Simulation summary

a rearranged configuration of a-Al2O3 with surface OH after HCl adsorption at 0.9 molecules/nm² (lateral cell area of 1.11 nm²) was studied in r2SCAN+rVV10 (remark: a rebuilt layer, which a real surface needn't reach; from a provisional projection; one patch of a glass that a learned potential made), where its mean ICOHP of the intact back bonds to Al before the modification (surface O bonded to 1 H of the added atoms) equals -5.24 eV and its mean ICOHP of the intact back bonds to Al after the modification (surface O bonded to 1 H of the added atoms) equals -5.07 eV.
*SiH3F → *SiH3 + *F over Mo(110) was studied in harmonic transition-state theory on rev-vdW-DF2 (remark: this method missed its lab check on barriers; it probably has a faster way to split), where its log10 of the forward rate constant in s⁻¹ (200 °C) equals -1.1, its log10 of the forward rate constant in s⁻¹ (300 °C) equals 1.3, its log10 of the forward rate constant in s⁻¹ (400 °C) equals 3.0, its log10 of the backward rate constant in s⁻¹ (300 °C, per site at unit coverages) equals 2.3 and its log10 of the reaction probability per collision from the gas (300 °C) equals 0.0.
hexagonal LuIr3B2 (space group P6/mmm) ((10-11) single crystal, transport along [-12-10], fully diffuse surface scattering (p = 0)) was studied in RPBE + a Boltzmann size-effect model (remark: not checked against measurements; its bulk resistivity comes from a calculation that missed its lab check; the phonons aren't converged; the lattice has imaginary phonons at 295 K in one or more functionals), where its square-wire resistivity at 295 K (5 nm wide) equals 185 μΩ cm, its square-wire resistivity at 295 K (10 nm wide) equals 149 μΩ cm and its square-wire resistivity at 295 K (20 nm wide) equals 132 μΩ cm.
the insertion reaction NbF5 + SiF2 → Nb(SiF3)F4 in the gas phase was studied in ωB97X-D3(BJ), where its Hirshfeld charge on the Nb in the product equals 0.99 e and its Hirshfeld charge on the Si in the product equals 0.43 e.
HfN (space group Fm-3m) (in shear on (001) along [110], other stresses relaxed) was studied in r2SCAN, where its true shear stress (at 1.4% shear strain) equals 1.87 GPa, its true shear stress (at 3.5% shear strain) equals 4.72 GPa, its true shear stress (at 7% shear strain) equals 9.46 GPa, its true shear stress (at 10.5% shear strain) equals 14.3 GPa, its true shear stress (at 14% shear strain) equals 19.2 GPa and its true shear stress (at 17.5% shear strain) equals 23.6 GPa.
A substitutional Mo impurity at the Ni site (Mo_Ni) in orthorhombic NiSi (space group Pnma) was studied in RPBE (remark: not checked against measurements), where its formation energy relative to that of Mo's most stable site (extreme Ni-rich limit, where a native defect costs no energy) equals 0.00 eV, its formation energy relative to that of Mo's most stable site (extreme Si-rich limit, where a native defect costs no energy) equals 0.00 eV and its formation energy relative to that of Mo's most stable site (chemical potentials midway between their two extremes) equals 0.00 eV.
Within CCSD(T)//ωB97X-D3(BJ), dissociative ionization of gaseous Mo(NH2)2 by electron impact to give Mo(NH2) + NH2⁺ + 2 e⁻ (remark: not checked against measurements; a structure keeps a stray imaginary mode) is found to have a thermochemical threshold energy at 0 K of 14.82 eV.
Within HISS, the F-vacancy pair (F_O–Va_O) in monoclinic HfO2 (space group P2_1/c) (on O bonded to 4 Hf at 2.20 Å on average and O bonded to 3 Hf at 2.08 Å on average, magnetization 1 μB per cell at charge 0 and 0 μB per cell at charge -1) is found to have a mass-weighted displacement ΔQ between the charge states (0/-1) of 2.21 amu^½ Å and a largest displacement of an atom between the charge states (0/-1) of 0.09 Å.
Cr on Al's site at the intrinsic stacking fault on (111) in cubic Al (space group Fm-3m) was studied in r2SCAN (remark: this method missed its lab check; the reference site may not be converged), where its change in the fault energy per 1% of sites (estimated for a dilute random solution) equals 1.1 mJ/m².
Within ωB97M-V//ωB97X-D3(BJ), the gas-phase dissociation tmeda⁺ → (CH3)2NCHCH2N(CH3)2⁺ + H (parent molecule: tetramethylethylenediamine) (remark: not checked against measurements) is found to have a dissociation energy at 0 K of 1.69 eV.
Within rev-vdW-DF2//r2SCAN+rVV10, the reaction Si-H* + MoO2Cl2 → Si-(MoO2Cl2·H)* on 2×1-reconstructed Si(100) with both atoms of each dimer terminated by one H apiece (lateral cell area: 1.18 nm²) (remark: r2SCAN+rVV10 missed its lab check on barriers; a lower, reacted state exists) is found to have an activation barrier (from the adsorbed state) of 0.64 eV.
Within PBEsol ΔSCF on r2SCAN+rVV10 geometries, a surface Ru atom (bonded to 9 Ru, and to Cl of the adsorbate; 1.2 Å below the adsorbate-free surface's top heavy atom; one of 3 alike) beside reacted Si(nPr)Cl3 (split into C3H7ClSi (on O and Ru) and 2 × Cl (on Ru)) on (0001) face of ruthenium with 25% of its hcp hollows filled by oxygen in a 2×2 superstructure (adsorbate coverage of 0.99 per nm²) (remark: its lab check passed, but had no case like this; other products may be lower) is found to have a core-level Ru 3d5/2 binding energy (from the Fermi level, calibrated to one measured line) of 279.74 eV and a core-level Ru 3d5/2 binding-energy shift (relative to the substrate's own line) of -0.25 eV.
EtOH adsorbed on Ge(100)-(2×1), with one OH and one H on each dimer, and every OH on the same side of the row (coverage 0.78 per nm², intact) was studied in HSE06-D3//r2SCAN+rVV10 (remark: not checked against measurements), where its adsorption energy (negative if bound) equals -0.80 eV.
Within HSE06 on r2SCAN geometries, an In atom (bonded to 5 O; 2.66 Å from the defect) at an O vacancy holding one H (charge +1; as H on metal; the missing O was bonded to 3 In and 1 Zn; nearest metals In at 2.0 Å, In at 2.2 Å, Zn at 2.2 Å, In at 2.7 Å and In at 3.5 Å) in amorphous multicomponent oxide with In, Ga and Zn cations in a mole ratio of 5:1:3 (remark: such values missed their lab check, which had only other elements; a learned potential made the glass) is found to have a quadrupole coupling C_Q of ¹¹⁵In of -47 MHz.
An O atom (bonded to 3 Ga; to 2 Ga without the defect; 3.89 Å from the defect) at an O vacancy holding one H (charge -1; as H on metal; the missing O was bonded to 1 In, 1 Ga and 1 Zn; nearest metals Ga at 1.8 Å, Zn at 2.1 Å, In at 2.3 Å, Zn at 2.9 Å and Zn at 3.2 Å) in a-InGaZnO4 (low density, 5.24 g/cc) was studied in HSE06 on r2SCAN geometries (remark: such values missed their lab check; a learned potential made the glass; it may ionize in a larger cell; metals trap two of the electrons, and in HSE06 such forms are almost never as stable as charge +1), where its quadrupole coupling C_Q of ¹⁷O equals 3.31 MHz.
a regular C-C bond with added H near the interface of SiO2 on the polar faces of 4H-SiC (model 4) (d = 1.1 Å into 4H-SiC, interface 1: SiO2/Si-face 4H-SiC(0001)) was studied in HSE06 (remark: one site in one model; the passivant doesn't stay bonded at the defect; not checked against measurements), where its passivation reaction energy (negative if exothermic) exchanging atoms with H2 molecules (Fermi level at mid-gap of 4H-SiC) equals 0.72 eV.
Ti interstitial impurity inside a free-standing trigonal-prismatic (2H) MoTe2 monolayer was studied in dielectric-dependent range-separated hybrid r2SCAN, where its most stable charge with Fermi level in mid gap equals 0.00 e, its highest stable charge equals 1 e and its lowest stable charge equals -1 e.
Within ωB97M-V//ωB97X-D3(BJ), the gas-phase dissociative ionization e⁻ + SiF3(NMe2) → SiF2(NMe2)⁺ + F + 2 e⁻ (remark: not checked against measurements) is found to have a thermochemical threshold energy at 0 K of 14.00 eV.
a 180° domain wall on the (010) plane of Pca2_1 ZrO2 (with the tetragonal pattern reversed and the polar layers in register, which is locally Pbca, strained across the polar axis by -1.5% along a and 0% along b) was studied in r2SCAN (remark: not checked against measurements), where its wall energy equals -24.7 mJ/m², its barrier for the whole wall to move one step (with oxygen staying in its cation tetrahedron) equals 394.7 mJ/m² and its change in polarization across the wall (with oxygen staying in its cation tetrahedron) equals 108.4 μC/cm².
Within PBE0-D3(BJ)//ωB97X-D3(BJ), the electron-induced dipolar dissociation of gaseous VO2Cl into O⁻ and VOCl⁺ (remark: not checked against measurements) is found to have a thermochemical threshold energy at 0 K of 12.52 eV.
aqueous complex formation ([Fe(NO3)(H2O)5]^2+ + NO3^- = [Fe(NO3)2(H2O)4]^+ + H2O) (ligand, in any protonation state: nitrate) was studied in r2SCAN-D4/SMD//B3LYP-D4 with no outer waters (remark: the same calculation in ωB97M-V/SMD missed its lab check; the method's mean absolute error on like measurements is 8.8 log units), where its log10 of the binding constant at 25 °C equals 2.5.
Within transition-state theory on r2SCAN+rVV10, the reaction PH2* → PH* + H* (decomposition of an adsorbed fragment; the group's H moves to a surface Si atom that is three or more bonds from its site, and its P atom bonds to a surface Si atom that is two bonds from its site) at the two atoms of one dimer (Si-PH2 and Si-H) on otherwise clean (2×1)-Si(001) with a lone C atom right below the active site (2.36 nm² slab cell) (remark: this method missed its lab check on barriers) is found to have a log10 of the rate constant of crossing the barrier in s⁻¹ (from an intermediate, 400 °C) of 7.5, a log10 of the rate constant of crossing the barrier in s⁻¹ (from an intermediate, 600 °C) of 8.8, a log10 of the rate constant of crossing the barrier in s⁻¹ (from an intermediate, 800 °C) of 9.6 and a log10 of the rate constant of crossing the barrier in s⁻¹ (from an intermediate, 1000 °C) of 10.1.
Within transition-state theory on CCSD(T)//PBE0-D3(BJ), the gas-phase reaction ZrCp2(NMe2)2 → ZrCp2H(NMe2) + MeN=CH2 (remark: not checked against measurements) is found to have a log10 of the high-pressure rate constant in s⁻¹ (200 °C) of -9.4, a log10 of the high-pressure rate constant in s⁻¹ (300 °C) of -5.5 and a log10 of the high-pressure rate constant in s⁻¹ (400 °C) of -2.7.
Within r2SCAN (VASP), interstitial Na at the antiphase boundary on (110) in cubic GaAs (space group F-43m) (after shear displacement parallel to the boundary plane, starting from the ideal structure, defect charge q = +1) is found to have a Bader charge of Na (on the lowest site in the fault) of 0.8 e, a shortest Na-Ga distance (on the lowest site in the fault) of 2.617 Å, a Bader charge of Na (far from the fault) of 0.8 e and a shortest Na-Ga distance (far from the fault) of 2.644 Å.